Computed values

* Mo<sub>3</sub>TaW<sub>2</sub> (P2/m): PBEsol formation energy from the elements -0.07 eV/atom
* GaMoY (P4/nmm): LDA (remark: doubtful: it includes the strain energy of another functional's geometry) formation energy from the elements -0.36 eV/atom
* ordered HfCl<sub>2</sub>I<sub>0.5</sub>Br<sub>1.5</sub> (P1): PET-OMat-S+D3(BJ) (machine-learned potential) formation energy from the elements -1.86 eV/atom
* NbNi<sub>2</sub>Ti<sub>3</sub> (P4/mmm): BEEF-vdW formation energy from the elements -0.22 eV/atom
* RbKLi2Se2 (P4mm): r2SCAN+D3(BJ) formation energy from the elements -1.43 eV/atom
* PSn (R3m): r2SCAN-L (remark: doubtful: it includes the strain energy of another functional's geometry) formation energy from the elements 0.02 eV/atom
* P<sub>2</sub>PdS<sub>6</sub> (Pmna): r2SCAN formation energy from the elements -0.27 eV/atom
* S<sub>5</sub>TeTiV<sub>2</sub> (P3m1): r2SCAN+rVV10 formation energy from the elements -1.09 eV/atom
* ordered Mg<sub>0.5</sub>Zn<sub>0.5</sub>NaF<sub>3</sub> (Fm-3m): LAK (remark: doubtful: it includes the strain energy of another functional's geometry) formation energy from the elements -3.19 eV/atom
* ordered HfS<sub>0.5</sub>Se<sub>1.25</sub>Te<sub>0.25</sub> (P3m1): r2SCAN (remark: doubtful: it includes the strain energy of another functional's geometry) formation energy from the elements -1.55 eV/atom
* orthorhombic perovskite InO<sub>3</sub>Y: PBEsol formation energy from the elements -2.60 eV/atom
* ordered Lu<sub>2</sub>Te<sub>0.5</sub>S<sub>2.5</sub> (Pm): vdW-DF2 formation energy from the elements -2.03 eV/atom
* AgInS<sub>2</sub> (Pmn2<sub>1</sub>): HSE06 (remark: doubtful: it includes the strain energy of another functional's geometry) formation energy from the elements -0.47 eV/atom
* Cl<sub>5</sub>LiSn<sub>2</sub> (P1): LDA (remark: doubtful: it includes the strain energy of another functional's geometry) formation energy from the elements -1.34 eV/atom
* MnP-type GePd: HSE06 formation energy from the elements -0.57 eV/atom
* Sc3AuGa2AlGe2 (Amm2): LDA (remark: doubtful: it includes the strain energy of another functional's geometry) formation energy from the elements -0.71 eV/atom
* MgSb<sub>2</sub> (Pna2<sub>1</sub>): WC formation energy from the elements -0.06 eV/atom
* TaV (P4/nmm): HSE06 formation energy from the elements 0.03 eV/atom
* CrF<sub>6</sub>GeIn (P3): TM (remark: doubtful: it includes the strain energy of another functional's geometry) formation energy from the elements -2.28 eV/atom
* Cd2GaAl (C2/m): HSE06 formation energy from the elements 0.10 eV/atom
* AlGa<sub>5</sub>P<sub>6</sub> (P31m): r2SCAN-L (remark: doubtful: it includes the strain energy of another functional's geometry) formation energy from the elements -0.53 eV/atom
* C<sub>4</sub>Ta<sub>2</sub>VW (Amm2): BEEF-vdW formation energy from the elements -0.15 eV/atom
* Al<sub>2</sub>O<sub>6</sub>SnSr (R3): r2SCAN formation energy from the elements -2.77 eV/atom
* Al<sub>4</sub>As<sub>4</sub>BiGa (I-4m2): PET-OMat-S (machine-learned potential) formation energy from the elements -0.30 eV/atom